{"formula": "rhombohedral NiO3Sn", "sg": "R-3", "xc": "r²SCAN+U", "mass per unit volume [g/cc]": 6.71, "decomposition energy (negative if stable) [meV/atom]": 52}
{"formula": "monoclinic Cu2SSe2Sn", "sg": "Cc", "xc": "DFT-r2SCAN", "mass per unit volume [g/cc]": 5.46, "decomposition energy (negative if stable) [meV/atom]": 18, "cohesive energy Ec [eV/atom]": 3.54}
{"formula": "orthorhombic SSe2Zr2", "sg": "Fddd", "xc": "r²SCAN+rVV10", "mass per unit volume [g/cc]": 5.65, "decomposition energy (negative if stable) [meV/atom]": 20, "cohesive energy Ec [eV/atom]": 5.77, "density of states at the Fermi level [per eV per atom]": 0.49}
{"formula": "Co5Ga6", "sg": "Immm", "xc": "DFT-PBEsol", "mass per unit volume [g/cc]": 8.83, "decomposition energy (negative if stable) [meV/atom]": 5, "density of states at the Fermi level [per eV per atom]": 0.49}
{"formula": "monoclinic La4MgMo2O12", "sg": "C2/m", "xc": "r²SCAN+U", "mass per unit volume [g/cc]": 5.76, "decomposition energy (negative if stable) [meV/atom]": 108}
{"formula": "Hg4TeS3", "sg": "Pmn21", "xc": "r²SCAN+rVV10", "mass per unit volume [g/cc]": 7.70, "decomposition energy (negative if stable) [meV/atom]": 46, "cohesive energy Ec [eV/atom]": 2.01}
{"formula": "YAgBi2", "sg": "P4/nmm", "xc": "DFT-r2SCAN", "mass per unit volume [g/cc]": 9.65, "decomposition energy (negative if stable) [meV/atom]": 55, "cohesive energy Ec [eV/atom]": 3.40, "density of states at the Fermi level [per eV per atom]": 0.38}
{"formula": "orthorhombic As2MgSr2", "sg": "Ibam", "xc": "r²SCAN+rVV10", "mass per unit volume [g/cc]": 4.12, "decomposition energy (negative if stable) [meV/atom]": 26, "cohesive energy Ec [eV/atom]": 3.62}
{"formula": "Zr6CuPb2", "sg": "P-62m", "xc": "DFT-r2SCAN", "mass per unit volume [g/cc]": 8.47, "decomposition energy (negative if stable) [meV/atom]": 10, "cohesive energy Ec [eV/atom]": 5.12, "density of states at the Fermi level [per eV per atom]": 0.83}
{"formula": "monoclinic As3Cd2I", "sg": "C2/c", "xc": "DFT-r2SCAN", "mass per unit volume [g/cc]": 5.87, "decomposition energy (negative if stable) [meV/atom]": -11, "cohesive energy Ec [eV/atom]": 2.31}
{"formula": "trigonal MnS6Ti2", "sg": "P-3m1", "xc": "DFT-r2SCAN", "mass per unit volume [g/cc]": 3.18, "decomposition energy (negative if stable) [meV/atom]": 1, "cohesive energy Ec [eV/atom]": 4.63}
{"formula": "antipovite (Cu5O10P2)", "xc": "r²SCAN+U", "mass per unit volume [g/cc]": 4.76}
{"formula": "ZnHfN2", "sg": "P3m1", "xc": "DFT-r2SCAN", "mass per unit volume [g/cc]": 9.37, "decomposition energy (negative if stable) [meV/atom]": -69, "cohesive energy Ec [eV/atom]": 5.53}
{"formula": "monoclinic Ag2La5", "sg": "C2/c", "case": "no spin", "xc": "DFT-r2SCAN", "mass per unit volume [g/cc]": 6.52, "cohesive energy Ec [eV/atom]": 3.74, "density of states at the Fermi level [per eV per atom]": 0.951}
{"formula": "rhombohedral Cr6Re7", "sg": "R-3m", "xc": "DFT-r2SCAN", "mass per unit volume [g/cc]": 15.70, "decomposition energy (negative if stable) [meV/atom]": 94, "cohesive energy Ec [eV/atom]": 5.58, "density of states at the Fermi level [per eV per atom]": 0.96}
{"formula": "MgHgSeS", "sg": "P3m1", "xc": "r²SCAN+rVV10", "mass per unit volume [g/cc]": 5.41, "decomposition energy (negative if stable) [meV/atom]": 133, "cohesive energy Ec [eV/atom]": 2.93}
{"formula": "tetragonal double perovskite Ba2O6TaY", "xc": "DFT-r2SCAN", "mass per unit volume [g/cc]": 7.04, "decomposition energy (negative if stable) [meV/atom]": -86, "cohesive energy Ec [eV/atom]": 6.78}
{"formula": "chalcopyrite CuInTe2", "xc": "r²SCAN+rVV10", "mass per unit volume [g/cc]": 6.04, "decomposition energy (negative if stable) [meV/atom]": -27, "cohesive energy Ec [eV/atom]": 3.28, "experiment": "density 6.1 g/cm³ (chalcopyrite), cohesive energy 2.78 eV per atom (mass spectrometry)"}
{"formula": "orthorhombic Ni2Sc2Zn", "sg": "Immm", "xc": "DFT-r2SCAN", "mass per unit volume [g/cc]": 5.79, "decomposition energy (negative if stable) [meV/atom]": -18, "cohesive energy Ec [eV/atom]": 4.26, "density of states at the Fermi level [per eV per atom]": 0.59}
{"formula": "hexagonal SrZn5", "sg": "P6/mmm", "xc": "DFT-r2SCAN", "mass per unit volume [g/cc]": 6.30, "decomposition energy (negative if stable) [meV/atom]": 27, "cohesive energy Ec [eV/atom]": 1.75, "density of states at the Fermi level [per eV per atom]": 0.33}
{"formula": "AuSb", "sg": "Fm-3m", "xc": "DFT-r2SCAN", "mass per unit volume [g/cc]": 11.43, "decomposition energy (negative if stable) [meV/atom]": 27, "cohesive energy Ec [eV/atom]": 3.00, "density of states at the Fermi level [per eV per atom]": 0.47}
{"formula": "Gd2O2Se", "sg": "P-3m1", "xc": "DFT-r2SCAN", "mass per unit volume [g/cc]": 7.83, "decomposition energy (negative if stable) [meV/atom]": -105, "cohesive energy Ec [eV/atom]": 6.59}
{"formula": "orthorhombic TaW2", "sg": "Fmmm", "xc": "DFT-r2SCAN", "mass per unit volume [g/cc]": 18.44, "decomposition energy (negative if stable) [meV/atom]": 51, "cohesive energy Ec [eV/atom]": 8.03, "density of states at the Fermi level [per eV per atom]": 0.41}
{"formula": "monoclinic Bi2In5Te", "sg": "Cm", "xc": "r²SCAN+rVV10", "mass per unit volume [g/cc]": 7.99, "decomposition energy (negative if stable) [meV/atom]": 46, "cohesive energy Ec [eV/atom]": 2.67, "density of states at the Fermi level [per eV per atom]": 0.43}
{"formula": "rhombohedral C3Hf4Pd", "sg": "R-3m", "xc": "r²SCAN+rVV10", "mass per unit volume [g/cc]": 12.69, "decomposition energy (negative if stable) [meV/atom]": 59, "cohesive energy Ec [eV/atom]": 7.77, "density of states at the Fermi level [per eV per atom]": 0.36}
{"formula": "Ba2InTaO6", "sg": "Fm-3m", "xc": "DFT-r2SCAN", "mass per unit volume [g/cc]": 7.73, "decomposition energy (negative if stable) [meV/atom]": -71, "cohesive energy Ec [eV/atom]": 6.13}
{"formula": "orthorhombic AlCa3Ni3", "sg": "Cmcm", "xc": "DFT-r2SCAN", "mass per unit volume [g/cc]": 3.82, "decomposition energy (negative if stable) [meV/atom]": 41, "cohesive energy Ec [eV/atom]": 3.63, "density of states at the Fermi level [per eV per atom]": 0.51}
{"formula": "triclinic In2O5P", "sg": "P-1", "xc": "DFT-r2SCAN", "mass per unit volume [g/cc]": 5.64, "decomposition energy (negative if stable) [meV/atom]": -16, "cohesive energy Ec [eV/atom]": 4.90}
{"formula": "tetragonal OTeZr", "sg": "P4/nmm", "xc": "r²SCAN+rVV10", "mass per unit volume [g/cc]": 6.50, "decomposition energy (negative if stable) [meV/atom]": 23, "cohesive energy Ec [eV/atom]": 6.16}
{"formula": "orthorhombic CoTiZr", "sg": "Pnma", "xc": "DFT-r2SCAN", "mass per unit volume [g/cc]": 6.63, "decomposition energy (negative if stable) [meV/atom]": 43, "cohesive energy Ec [eV/atom]": 5.26, "density of states at the Fermi level [per eV per atom]": 0.87}
{"formula": "W3TeO12", "sg": "P1", "xc": "r²SCAN+U", "mass per unit volume [g/cc]": 7.18, "decomposition energy (negative if stable) [meV/atom]": 13}
{"formula": "tetragonal SbZr3", "sg": "I-4", "xc": "DFT-r2SCAN", "mass per unit volume [g/cc]": 7.07, "decomposition energy (negative if stable) [meV/atom]": -18, "cohesive energy Ec [eV/atom]": 5.47, "density of states at the Fermi level [per eV per atom]": 0.60}